Calculated properties

formula & space group & theory & result \\
\hline
Ba4Ta2O9 & P-3m1 & r2SCAN & computed bandgap energy 3.93 eV \\
LiCo2As2 & I4/mmm & r2SCAN & mass per unit volume 6.16 g/cc; E_hull (compound itself excluded from the hull) 69 meV per atom; E_coh 3.64 eV/atom; electronic DOS g(EF) 0.44 per eV per atom \\